First-principles data

1. low-density a-InGaZnO4 model with ρ = 5.24 g·cm⁻³, In atom (bonded to 5 O at 2.08 to 2.31 Å), sample 6, generated by quenching, no defect introduced: LAK on r2SCAN geometries (remark: such values missed their lab check, which had only other elements; a learned potential made the glass) C_Q (e²qQ/h) of ¹¹⁵In 343 MHz